Computed values

At the DFT (PBEsol) level, MgRuCuZn intermetallic in Pmmm shows a volume of 13.6 Å³ per atom. At the HSE06 hybrid DFT level, Pt<sub>3</sub>PdCo<sub>4</sub> intermetallic in P4mm (spins ferromagnetic) shows a density of states within about 0.2 eV of the Fermi level of 0.374 states/eV per atom, a spin polarisation near the Fermi level of -40.82 % and a largest spin moment on one atom of 2.378 μB. According to rVV10, C<sub>4</sub>H<sub>12</sub>CdI<sub>2</sub>N<sub>4</sub>S<sub>4</sub> in Fdd2 has a volume of 15.3 Å³ per atom. At the MS-B86bl level, the titanium vanadium carbide TiV<sub>2</sub>C<sub>2</sub> in Immm shows a density of states within about 0.2 eV of the Fermi level of 0.387 states/eV per atom. According to BEEF-vdW, MoSSe<sub>2</sub>TeW in P3m1 (+2% biaxial strain in the (0001) plane) has a volume of 23.3 Å³ per atom. At the r2SCAN meta-GGA level, the lanthanum platinum phosphide La<sub>2</sub>Pt<sub>8</sub>P in Amm2 (+1.6% uniaxial strain along [100]) shows a lattice constant a of 4.349 Å, a lattice constant b of 17.49 Å, a lattice constant c of 5.421 Å, a density of 15.06 g/cm³, a mean distance to the nearest neighbour of 2.571 Å and a shortest distance from P to its first shell of neighbours of 2.224 Å. According to r2SCAN meta-GGA, the palladium cobalt nickel antimonide Pd<sub>2</sub>CoNiSb<sub>8</sub> in P-1 has a density of states within about 0.4 eV of the Fermi level of 0.421 states/eV per atom. According to DFT (PBEsol), BaMnAl<sub>6</sub> intermetallic in P4/mmm has a density of 3.637 g/cm³, a mean distance to the nearest neighbour of 2.681 Å, a lattice constant a of 4.323 Å, a lattice constant c of 8.653 Å and a mean distance from the Ba site to its 16 nearest neighbours of 3.486 Å. At the HSE06 hybrid DFT level, W2CrMn in Fm-3m (remark: doubtful: a missing or small moment may come from starting with too little spin, or none) shows a bulk modulus of 313 GPa. According to HSE06 hybrid DFT, the indium gallium aluminum arsenide In<sub>2</sub>Ga<sub>3</sub>AlAs<sub>6</sub> in C222 (+3% biaxial strain in the (001) plane, other dimensions held) has a calculated smallest direct gap of 0.641 eV and a mean in-plane stress, positive in tension of 3.978 GPa. According to DFT-LDA, Au8Ag3 in C2/m (+1.5% biaxial strain in the (001) plane) (remark: doubtful: the k-mesh, or the interpolation on it, may be too coarse) has a density of states within about 0.4 eV of the Fermi level of 0.273 states/eV per atom. At the revTPSS level, HfNbS<sub>3</sub>Te in P3m1 (+1.5% uniaxial strain along [1-100]) shows a density of states within about 0.2 eV of the Fermi level of 0.545 states/eV per atom. At the DFT (PBEsol) level, the magnesium zirconium oxide Mg<sub>2</sub>Zr<sub>3</sub>O<sub>8</sub> in C2/m (remark: doubtful) shows a mean electron mass of 1.27 electron masses. At the DFT (PBEsol) level, the yttrium palladium antimonide YPdSb<sub>2</sub> in P4/nmm shows a volume of 22.6 Å³ per atom. At the HSE06+D3(BJ) level, C<sub>6</sub>H<sub>13</sub>ClN<sub>2</sub> in Cmc2<sub>1</sub> (at 2 GPa) shows a calculated smallest direct gap of 6.307 eV. At the MVS level, Mo2Co3 in R-3m shows a net moment of 1.30 μB per atom.